{"compound": "Cu3PdLa2P4", "space_group": "P-4m2", "method": "r²SCAN", "ε_2 at 0.5 eV excluding the intraband (Drude) term": 47, "ε_2 at 0.75 eV excluding the intraband (Drude) term": 24, "ε_2 at 1 eV excluding the intraband (Drude) term": 16, "ε_2 at 1.25 eV excluding the intraband (Drude) term": 13, "ε_2 at 1.5 eV excluding the intraband (Drude) term": 12, "ε_2 at 2 eV excluding the intraband (Drude) term": 18}
{"compound": "TiHfAs2", "space_group": "P-3m1", "method": "r²SCAN", "ε_2 at 3 eV excluding the intraband (Drude) term": 13, "ε_2 at 5 eV excluding the intraband (Drude) term": 7.7}